[r²SCAN+rVV10] OsCl2F3 [No. 2]: cohesive energy per atom with spin-orbit coupling (SOC) = 3.66 eV per atom
[r²SCAN+rVV10] Tm3CeK3S8 [No. 166]: cell volume per atom = 27 Å^3/atom
[r²SCAN with spin–orbit coupling] BeKRbBr4 [No. 11]: spin-splitting energy ΔE (VB) = 0.00 meV, α (VB spin splitting) = 0.00 eV Å, CB spin splitting = 0.00 meV, conduction-band spin-splitting constant α = 0.00 eV Å
[r2SCAN] Ac2AsH3 [No. 12]: effective mass of electrons = 0.41 mₑ
[r²SCAN+rVV10] Tl3Bi2NpTe6 [C2/m]: magnetic moment = 0.0 Bohr magnetons per atom
[r2SCAN] Be2Ac2SiO7 [No. 113]: average net Bader charge per Be atom = 1.76 e, average net Bader charge per Ac atom = 2.32 e, average net Bader charge per Si atom = 3.30 e, average net Bader charge per O atom = -1.64 e
[r²SCAN+U+rVV10] Cr2CdK3Cl9 [No. 164]: saturation magnetization = 0.25 T, degree of spin polarisation at the Fermi energy = 100 %
[r2SCAN] Au2Ho5Sb [No. 140]: bulk modulus B = 73 GPa